Relaxed structures from a DFT study of Ru(C6H6)(chd) adsorbed on Al-terminated RuAl(100) precovered with 14.9 Al per nm²

They can include metastable forms and reference structures, such as a clean host or a free molecule. Learned potentials proposed many of the starting structures, and made any amorphous part.

A slab (Al96C12H14Ru55), relaxed in rev-vdW-DF2 with the first 72 atoms held:
177
Lattice="12.6974 0 0 0 12.6974 0 0 0 32.5" pbc="T T F"
Al 0 0 6
Al 4.233 0 6
Al 8.465 0 6
Al 2.116 2.116 6
Al 6.349 2.116 6
Al 10.581 2.116 6
Al 0 4.233 6
Al 4.233 4.233 6
Al 8.465 4.233 6
Al 2.116 6.349 6
Al 6.349 6.349 6
Al 10.581 6.349 6
Al 0 8.465 6
Al 4.233 8.465 6
Al 8.465 8.465 6
Al 2.116 10.581 6
Al 6.349 10.581 6
Al 10.581 10.581 6
Ru 2.116 0 7.496
Ru 6.349 0 7.496
Ru 10.581 0 7.496
Ru 0 2.116 7.496
Ru 4.233 2.116 7.496
Ru 8.465 2.116 7.496
Ru 2.116 4.233 7.496
Ru 6.349 4.233 7.496
Ru 10.581 4.233 7.496
Ru 0 6.349 7.496
Ru 4.233 6.349 7.496
Ru 8.465 6.349 7.496
Ru 2.116 8.465 7.496
Ru 6.349 8.465 7.496
Ru 10.581 8.465 7.496
Ru 0 10.581 7.496
Ru 4.233 10.581 7.496
Ru 8.465 10.581 7.496
Al 0 0 8.993
Al 4.233 0 8.993
Al 8.465 0 8.993
Al 2.116 2.116 8.993
Al 6.349 2.116 8.993
Al 10.581 2.116 8.993
Al 0 4.233 8.993
Al 4.233 4.233 8.993
Al 8.465 4.233 8.993
Al 2.116 6.349 8.993
Al 6.349 6.349 8.993
Al 10.581 6.349 8.993
Al 0 8.465 8.993
Al 4.233 8.465 8.993
Al 8.465 8.465 8.993
Al 2.116 10.581 8.993
Al 6.349 10.581 8.993
Al 10.581 10.581 8.993
Ru 2.116 0 10.489
Ru 6.349 0 10.489
Ru 10.581 0 10.489
Ru 0 2.116 10.489
Ru 4.233 2.116 10.489
Ru 8.465 2.116 10.489
Ru 2.116 4.233 10.489
Ru 6.349 4.233 10.489
Ru 10.581 4.233 10.489
Ru 0 6.349 10.489
Ru 4.233 6.349 10.489
Ru 8.465 6.349 10.489
Ru 2.116 8.465 10.489
Ru 6.349 8.465 10.489
Ru 10.581 8.465 10.489
Ru 0 10.581 10.489
Ru 4.233 10.581 10.489
Ru 8.465 10.581 10.489
Al 4.207 0.021 11.941
Al 10.603 2.098 11.938
Al 0.017 4.208 11.936
Al 2.15 6.33 11.948
Al 10.559 6.375 11.941
Al 4.251 8.432 11.949
Al 12.678 8.486 11.942
Al 2.096 10.601 11.942
Al 6.372 10.563 11.936
Al 8.484 12.676 11.938
Al 0.004 0.001 11.978
Al 2.116 2.11 11.981
Al 6.326 2.152 11.951
Al 4.243 4.24 11.997
Al 8.429 4.256 11.952
Al 6.342 6.337 11.998
Al 8.47 8.465 11.982
Al 10.58 10.578 11.978
Ru 8.463 2.119 13.426
Ru 10.582 4.232 13.421
Ru 0.001 6.349 13.421
Ru 2.122 8.46 13.438
Ru 4.233 10.578 13.424
Ru 6.35 12.696 13.419
Ru 2.108 4.225 13.536
Ru 6.356 8.471 13.539
Ru 12.693 10.586 13.547
Ru 10.585 12.695 13.537
Ru 2.106 0.005 13.575
Ru 0.005 2.108 13.568
Ru 4.225 2.115 13.563
Ru 4.24 6.342 13.646
Ru 8.466 6.357 13.566
Ru 10.576 8.476 13.574
Ru 8.474 10.576 13.569
Ru 6.337 4.244 13.67
Al 8.428 0.051 14.749
Al 10.532 2.154 14.75
Al 12.647 4.278 14.749
Al 10.638 6.301 14.749
Al 6.304 10.632 14.749
Al 4.281 12.641 14.748
Al 6.394 2.035 14.764
Al 8.544 4.188 14.768
Al 2.044 6.38 14.769
Al 0.051 8.425 14.75
Al 4.202 8.534 14.774
Al 2.156 10.531 14.751
Al 2.113 2.127 14.908
Al 4.169 4.199 14.914
Al 6.381 6.41 14.915
Al 8.456 8.468 14.909
Al 10.592 10.601 14.897
Al 12.679 12.688 14.898
Al 6.486 4.087 16.545
Al 12.552 2.251 16.609
Al 4.053 6.509 16.641
Al 10.721 8.34 16.59
Al 8.332 10.728 16.603
Al 2.242 12.559 16.592
Al 10.419 0.164 16.671
Al 4.369 1.889 16.654
Al 8.46 2.124 16.678
Al 10.59 4.213 16.692
Al 1.878 4.379 16.686
Al 8.697 6.216 16.658
Al 12.68 6.369 16.683
Al 2.11 8.471 16.68
Al 6.204 8.721 16.701
Al 0.152 10.431 16.654
Al 4.21 10.6 16.682
Al 6.37 12.687 16.689
Al 4.185 4.167 18.043
Al 6.402 6.397 18.023
Al 2.09 2.083 18.145
Al 8.506 8.502 18.149
Al 0.005 0.004 18.157
Al 10.577 10.577 18.151
C 5.023 4.479 19.926
C 6.109 5.597 19.909
H 8.94 3.499 19.986
C 7.884 3.772 20.04
H 7.173 1.702 20.074
C 6.874 2.754 20.077
C 5.53 3.123 20.318
C 7.466 5.116 20.321
H 8.245 5.88 20.43
H 4.787 2.334 20.458
H 4.16 4.774 20.543
H 5.8 6.461 20.522
Ru 6.837 3.931 21.93
H 9.208 2.745 22.749
C 8.273 3.105 23.195
H 9.017 5.217 23.296
H 7.445 1.162 23.541
C 8.194 4.522 23.477
C 6.898 4.983 23.835
C 5.864 4.003 23.915
H 6.691 6.056 23.881
C 7.56 2.111 24.09
H 4.84 4.361 24.054
H 5.385 1.934 24.271
C 6.178 2.648 24.537
H 8.194 1.883 24.968
H 6.151 2.743 25.639

A slab (Al96C12H14Ru55), relaxed in rev-vdW-DF2 with the first 72 atoms held:
177
Lattice="12.6974 0 0 0 12.6974 0 0 0 32.5" pbc="T T F"
Al 0 0 6
Al 4.233 0 6
Al 8.465 0 6
Al 2.116 2.116 6
Al 6.349 2.116 6
Al 10.581 2.116 6
Al 0 4.233 6
Al 4.233 4.233 6
Al 8.465 4.233 6
Al 2.116 6.349 6
Al 6.349 6.349 6
Al 10.581 6.349 6
Al 0 8.465 6
Al 4.233 8.465 6
Al 8.465 8.465 6
Al 2.116 10.581 6
Al 6.349 10.581 6
Al 10.581 10.581 6
Ru 2.116 0 7.496
Ru 6.349 0 7.496
Ru 10.581 0 7.496
Ru 0 2.116 7.496
Ru 4.233 2.116 7.496
Ru 8.465 2.116 7.496
Ru 2.116 4.233 7.496
Ru 6.349 4.233 7.496
Ru 10.581 4.233 7.496
Ru 0 6.349 7.496
Ru 4.233 6.349 7.496
Ru 8.465 6.349 7.496
Ru 2.116 8.465 7.496
Ru 6.349 8.465 7.496
Ru 10.581 8.465 7.496
Ru 0 10.581 7.496
Ru 4.233 10.581 7.496
Ru 8.465 10.581 7.496
Al 0 0 8.993
Al 4.233 0 8.993
Al 8.465 0 8.993
Al 2.116 2.116 8.993
Al 6.349 2.116 8.993
Al 10.581 2.116 8.993
Al 0 4.233 8.993
Al 4.233 4.233 8.993
Al 8.465 4.233 8.993
Al 2.116 6.349 8.993
Al 6.349 6.349 8.993
Al 10.581 6.349 8.993
Al 0 8.465 8.993
Al 4.233 8.465 8.993
Al 8.465 8.465 8.993
Al 2.116 10.581 8.993
Al 6.349 10.581 8.993
Al 10.581 10.581 8.993
Ru 2.116 0 10.489
Ru 6.349 0 10.489
Ru 10.581 0 10.489
Ru 0 2.116 10.489
Ru 4.233 2.116 10.489
Ru 8.465 2.116 10.489
Ru 2.116 4.233 10.489
Ru 6.349 4.233 10.489
Ru 10.581 4.233 10.489
Ru 0 6.349 10.489
Ru 4.233 6.349 10.489
Ru 8.465 6.349 10.489
Ru 2.116 8.465 10.489
Ru 6.349 8.465 10.489
Ru 10.581 8.465 10.489
Ru 0 10.581 10.489
Ru 4.233 10.581 10.489
Ru 8.465 10.581 10.489
Al 4.213 0.018 11.946
Al 6.33 2.137 11.944
Al 10.6 2.099 11.946
Al 0.016 4.213 11.945
Al 8.447 4.252 11.946
Al 2.134 6.33 11.944
Al 10.56 6.365 11.945
Al 4.25 8.447 11.946
Al 12.679 8.483 11.944
Al 2.098 10.599 11.946
Al 6.366 10.561 11.945
Al 8.485 12.679 11.944
Al 0.002 0.001 11.981
Al 2.116 2.114 11.981
Al 4.232 4.231 11.98
Al 6.349 6.351 11.982
Al 8.462 8.464 11.981
Al 10.58 10.582 11.979
Ru 6.351 0.002 13.434
Ru 8.467 2.118 13.44
Ru 10.579 4.233 13.445
Ru 12.694 6.347 13.439
Ru 2.112 8.462 13.443
Ru 4.232 10.581 13.442
Ru 2.111 0.008 13.567
Ru 0.005 2.11 13.562
Ru 4.226 2.123 13.567
Ru 2.121 4.224 13.555
Ru 6.342 4.242 13.557
Ru 4.238 6.34 13.559
Ru 8.456 6.356 13.566
Ru 6.354 8.46 13.569
Ru 10.571 8.472 13.552
Ru 8.471 10.575 13.562
Ru 12.687 10.589 13.56
Ru 10.59 12.691 13.559
Al 8.427 0.043 14.761
Al 6.394 2.078 14.759
Al 10.539 2.155 14.768
Al 8.502 4.19 14.768
Al 12.656 4.273 14.765
Al 10.621 6.312 14.765
Al 2.072 6.382 14.758
Al 0.029 8.422 14.759
Al 4.188 8.501 14.759
Al 2.151 10.54 14.757
Al 6.309 10.63 14.763
Al 4.28 12.656 14.763
Al -0.001 0.002 14.909
Al 2.113 2.12 14.91
Al 4.231 4.233 14.905
Al 6.346 6.348 14.912
Al 8.467 8.466 14.909
Al 10.579 10.579 14.907
Al 4.392 1.971 16.641
Al 2.099 8.454 16.638
Al 4.219 10.571 16.643
Al 2.267 12.539 16.65
Al 6.356 0.005 16.66
Al 10.433 0.153 16.666
Al 8.464 2.113 16.696
Al 12.54 2.271 16.66
Al 6.501 4.077 16.666
Al 10.579 4.233 16.683
Al 1.96 4.388 16.657
Al 8.619 6.2 16.655
Al 12.694 6.348 16.686
Al 4.068 6.493 16.655
Al 10.729 8.308 16.668
Al 6.19 8.625 16.652
Al 0.145 10.427 16.654
Al 8.313 10.737 16.654
Al 0.01 0 18.186
Al 2.121 2.117 18.162
Al 4.226 4.224 18.184
Al 6.345 6.353 18.168
Al 8.453 8.47 18.181
Al 10.578 10.579 18.186
H 6.093 10.838 19.032
H 4.273 12.633 18.971
H 3.791 8.593 19.133
H 1.749 10.008 19.528
C 5.91 11.431 19.941
C 4.84 12.392 19.878
C 3.545 8.929 20.146
H 7.798 12.445 20.239
C 2.396 9.737 20.367
C 7.145 11.724 20.773
H 7.738 10.8 20.876
H 5.29 7.965 21.04
Ru 4.223 10.794 21.143
C 4.462 0.223 21.151
C 4.399 8.568 21.231
H 3.601 0.887 21.265
C 2.11 10.209 21.674
H 1.246 10.854 21.848
C 6.733 12.268 22.151
C 5.22 12.383 22.246
H 7.195 0.558 22.34
C 4.127 9.049 22.53
C 2.992 9.896 22.742
H 7.092 11.601 22.951
H 4.837 12.601 23.25
H 4.8 8.817 23.355
H 2.813 10.315 23.733

A slab (Al96C12H14Ru55), relaxed in rev-vdW-DF2 with the first 72 atoms held:
177
Lattice="12.6974 0 0 0 12.6974 0 0 0 32.5" pbc="T T F"
Al 0 0 6
Al 4.233 0 6
Al 8.465 0 6
Al 2.116 2.116 6
Al 6.349 2.116 6
Al 10.581 2.116 6
Al 0 4.233 6
Al 4.233 4.233 6
Al 8.465 4.233 6
Al 2.116 6.349 6
Al 6.349 6.349 6
Al 10.581 6.349 6
Al 0 8.465 6
Al 4.233 8.465 6
Al 8.465 8.465 6
Al 2.116 10.581 6
Al 6.349 10.581 6
Al 10.581 10.581 6
Ru 2.116 0 7.496
Ru 6.349 0 7.496
Ru 10.581 0 7.496
Ru 0 2.116 7.496
Ru 4.233 2.116 7.496
Ru 8.465 2.116 7.496
Ru 2.116 4.233 7.496
Ru 6.349 4.233 7.496
Ru 10.581 4.233 7.496
Ru 0 6.349 7.496
Ru 4.233 6.349 7.496
Ru 8.465 6.349 7.496
Ru 2.116 8.465 7.496
Ru 6.349 8.465 7.496
Ru 10.581 8.465 7.496
Ru 0 10.581 7.496
Ru 4.233 10.581 7.496
Ru 8.465 10.581 7.496
Al 0 0 8.993
Al 4.233 0 8.993
Al 8.465 0 8.993
Al 2.116 2.116 8.993
Al 6.349 2.116 8.993
Al 10.581 2.116 8.993
Al 0 4.233 8.993
Al 4.233 4.233 8.993
Al 8.465 4.233 8.993
Al 2.116 6.349 8.993
Al 6.349 6.349 8.993
Al 10.581 6.349 8.993
Al 0 8.465 8.993
Al 4.233 8.465 8.993
Al 8.465 8.465 8.993
Al 2.116 10.581 8.993
Al 6.349 10.581 8.993
Al 10.581 10.581 8.993
Ru 2.116 0 10.489
Ru 6.349 0 10.489
Ru 10.581 0 10.489
Ru 0 2.116 10.489
Ru 4.233 2.116 10.489
Ru 8.465 2.116 10.489
Ru 2.116 4.233 10.489
Ru 6.349 4.233 10.489
Ru 10.581 4.233 10.489
Ru 0 6.349 10.489
Ru 4.233 6.349 10.489
Ru 8.465 6.349 10.489
Ru 2.116 8.465 10.489
Ru 6.349 8.465 10.489
Ru 10.581 8.465 10.489
Ru 0 10.581 10.489
Ru 4.233 10.581 10.489
Ru 8.465 10.581 10.489
Al 4.215 0.023 11.942
Al 6.33 2.134 11.944
Al 10.6 2.097 11.947
Al 0.018 4.213 11.946
Al 8.447 4.251 11.944
Al 2.135 6.328 11.946
Al 10.562 6.366 11.944
Al 4.253 8.442 11.945
Al 12.679 8.484 11.943
Al 2.094 10.599 11.942
Al 6.372 10.561 11.945
Al 8.485 12.679 11.947
Al 0 0 11.982
Al 2.115 2.115 11.982
Al 4.231 4.233 11.981
Al 6.347 6.352 11.982
Al 8.46 8.466 11.982
Al 10.581 10.584 11.981
Ru 6.35 0.003 13.441
Ru 8.464 2.118 13.441
Ru 10.58 4.234 13.442
Ru 12.694 6.348 13.439
Ru 2.112 8.463 13.441
Ru 4.232 10.583 13.419
Ru 10.574 8.473 13.55
Ru 2.113 0.004 13.566
Ru 0.007 2.109 13.564
Ru 4.225 2.122 13.562
Ru 2.123 4.221 13.563
Ru 6.341 4.238 13.554
Ru 4.237 6.343 13.568
Ru 8.46 6.354 13.559
Ru 6.355 8.459 13.585
Ru 8.471 10.575 13.566
Ru 12.692 10.587 13.563
Ru 10.59 12.69 13.567
Al 8.425 0.044 14.765
Al 6.389 2.08 14.765
Al 10.538 2.16 14.763
Al 8.502 4.192 14.765
Al 12.655 4.275 14.763
Al 10.621 6.313 14.766
Al 2.069 6.384 14.761
Al 0.032 8.422 14.762
Al 4.181 8.517 14.758
Al 2.164 10.538 14.757
Al 6.3 10.633 14.76
Al 4.277 12.652 14.759
Al 2.117 2.111 14.913
Al 4.235 4.228 14.909
Al 6.352 6.334 14.905
Al 8.48 8.462 14.906
Al 10.585 10.576 14.91
Al 0.005 12.696 14.912
Al 10.434 0.154 16.645
Al 12.538 2.275 16.647
Al 4.074 6.496 16.648
Al 6.216 8.596 16.586
Al 4.249 10.576 16.648
Al 6.357 0.006 16.674
Al 4.394 1.959 16.668
Al 8.468 2.116 16.686
Al 6.505 4.075 16.676
Al 10.58 4.234 16.684
Al 1.961 4.377 16.652
Al 8.62 6.193 16.656
Al 0.001 6.346 16.687
Al 10.738 8.306 16.683
Al 2.108 8.456 16.653
Al 0.159 10.418 16.659
Al 8.316 10.738 16.664
Al 2.289 12.524 16.664
Al 0.008 0.002 18.155
Al 2.109 2.104 18.162
Al 4.223 4.233 18.184
Al 6.347 6.366 18.168
Al 8.447 8.46 18.175
Al 10.592 10.594 18.183
H 5.968 10.29 19.237
H 4.137 8.553 19.28
C 3.925 9.57 19.623
C 4.968 10.554 19.588
C 2.639 9.889 20.137
C 4.703 11.85 20.13
H 1.863 9.121 20.173
H 5.505 12.59 20.166
C 2.406 11.176 20.7
C 3.424 12.172 20.651
H 3.247 0.46 21.085
H 1.437 11.408 21.144
Ru 4.235 10.319 21.66
H 6.83 8.059 21.928
H 4.418 7.538 22.165
H 7.599 10.174 22.461
C 4.831 8.458 22.596
C 6.33 8.437 22.835
C 6.837 9.846 23.186
C 5.689 10.84 23.18
H 5.988 11.893 23.237
C 3.96 9.197 23.467
H 6.571 7.718 23.641
H 2.97 8.851 23.773
C 4.431 10.506 23.788
H 7.33 9.853 24.176
H 3.822 11.213 24.356

A slab (Al96C12H14Ru55), relaxed in rev-vdW-DF2 with the first 72 atoms held:
177
Lattice="12.6974 0 0 0 12.6974 0 0 0 32.5" pbc="T T F"
Al 0 0 6
Al 4.233 0 6
Al 8.465 0 6
Al 2.116 2.116 6
Al 6.349 2.116 6
Al 10.581 2.116 6
Al 0 4.233 6
Al 4.233 4.233 6
Al 8.465 4.233 6
Al 2.116 6.349 6
Al 6.349 6.349 6
Al 10.581 6.349 6
Al 0 8.465 6
Al 4.233 8.465 6
Al 8.465 8.465 6
Al 2.116 10.581 6
Al 6.349 10.581 6
Al 10.581 10.581 6
Ru 2.116 0 7.496
Ru 6.349 0 7.496
Ru 10.581 0 7.496
Ru 0 2.116 7.496
Ru 4.233 2.116 7.496
Ru 8.465 2.116 7.496
Ru 2.116 4.233 7.496
Ru 6.349 4.233 7.496
Ru 10.581 4.233 7.496
Ru 0 6.349 7.496
Ru 4.233 6.349 7.496
Ru 8.465 6.349 7.496
Ru 2.116 8.465 7.496
Ru 6.349 8.465 7.496
Ru 10.581 8.465 7.496
Ru 0 10.581 7.496
Ru 4.233 10.581 7.496
Ru 8.465 10.581 7.496
Al 0 0 8.993
Al 4.233 0 8.993
Al 8.465 0 8.993
Al 2.116 2.116 8.993
Al 6.349 2.116 8.993
Al 10.581 2.116 8.993
Al 0 4.233 8.993
Al 4.233 4.233 8.993
Al 8.465 4.233 8.993
Al 2.116 6.349 8.993
Al 6.349 6.349 8.993
Al 10.581 6.349 8.993
Al 0 8.465 8.993
Al 4.233 8.465 8.993
Al 8.465 8.465 8.993
Al 2.116 10.581 8.993
Al 6.349 10.581 8.993
Al 10.581 10.581 8.993
Ru 2.116 0 10.489
Ru 6.349 0 10.489
Ru 10.581 0 10.489
Ru 0 2.116 10.489
Ru 4.233 2.116 10.489
Ru 8.465 2.116 10.489
Ru 2.116 4.233 10.489
Ru 6.349 4.233 10.489
Ru 10.581 4.233 10.489
Ru 0 6.349 10.489
Ru 4.233 6.349 10.489
Ru 8.465 6.349 10.489
Ru 2.116 8.465 10.489
Ru 6.349 8.465 10.489
Ru 10.581 8.465 10.489
Ru 0 10.581 10.489
Ru 4.233 10.581 10.489
Ru 8.465 10.581 10.489
Al 4.212 0.019 11.944
Al 6.33 2.136 11.946
Al 10.599 2.098 11.945
Al 0.018 4.215 11.944
Al 8.447 4.251 11.946
Al 2.136 6.332 11.945
Al 10.563 6.367 11.944
Al 4.25 8.446 11.946
Al 12.681 8.485 11.946
Al 2.096 10.599 11.946
Al 6.367 10.561 11.944
Al 8.484 12.68 11.945
Al 2.118 2.116 11.98
Al 4.234 4.232 11.981
Al 6.349 6.346 11.981
Al 8.464 8.465 11.98
Al 10.582 10.584 11.981
Al 12.695 12.696 11.981
Ru 8.466 2.116 13.443
Ru 10.584 4.235 13.443
Ru 0.002 6.351 13.439
Ru 2.116 8.466 13.445
Ru 4.23 10.579 13.439
Ru 6.346 12.695 13.434
Ru 2.107 0.006 13.557
Ru 0.008 2.11 13.557
Ru 4.225 2.122 13.569
Ru 2.125 4.227 13.555
Ru 6.342 4.237 13.567
Ru 4.239 6.343 13.561
Ru 8.458 6.358 13.564
Ru 6.355 8.456 13.558
Ru 10.575 8.474 13.553
Ru 8.47 10.575 13.562
Ru 12.69 10.589 13.566
Ru 10.586 12.691 13.568
Al 8.417 0.04 14.763
Al 6.391 2.069 14.762
Al 10.546 2.159 14.759
Al 8.507 4.194 14.759
Al 12.664 4.274 14.759
Al 10.625 6.317 14.76
Al 2.076 6.389 14.766
Al 0.038 8.424 14.766
Al 4.193 8.506 14.768
Al 2.158 10.543 14.768
Al 6.304 10.618 14.758
Al 4.269 12.65 14.758
Al 0 0.003 14.911
Al 2.112 2.117 14.905
Al 4.229 4.237 14.91
Al 6.346 6.349 14.91
Al 8.466 8.468 14.906
Al 10.58 10.578 14.909
Al 4.375 1.96 16.632
Al 8.474 2.125 16.65
Al 10.592 4.245 16.646
Al 8.62 6.205 16.647
Al 10.423 0.157 16.653
Al 12.55 2.278 16.663
Al 6.507 4.077 16.655
Al 1.961 4.388 16.658
Al 0.002 6.351 16.687
Al 4.077 6.505 16.662
Al 10.737 8.314 16.664
Al 2.115 8.467 16.684
Al 6.194 8.616 16.664
Al 0.148 10.429 16.655
Al 4.234 10.583 16.696
Al 8.307 10.733 16.652
Al 2.268 12.544 16.666
Al 6.34 12.687 16.651
Al 12.691 0.001 18.177
Al 2.127 2.121 18.184
Al 4.232 4.226 18.165
Al 6.351 6.344 18.18
Al 8.466 8.468 18.182
Al 10.574 10.588 18.177
H 8.208 0.246 19.019
H 6.283 1.928 18.987
H 10.493 2.369 19.328
H 8.99 4.378 19.293
C 7.609 0.377 19.933
C 6.57 1.371 19.886
C 9.194 3.865 20.238
H 6.738 11.116 20.223
C 10.049 2.732 20.259
H 8.382 11.289 20.845
C 7.415 11.813 20.756
Ru 8.122 2.1 21.149
C 6.021 1.695 21.166
H 5.293 2.5 21.292
C 8.55 4.284 21.43
H 7.855 5.126 21.41
H 10.985 1.18 21.489
C 10.328 2.051 21.485
C 6.858 12.172 22.145
C 6.624 0.972 22.251
H 5.913 11.63 22.342
C 8.797 3.588 22.645
C 9.705 2.486 22.676
H 7.561 11.862 22.933
H 6.385 1.329 23.26
H 9.871 1.943 23.607
H 8.274 3.881 23.556
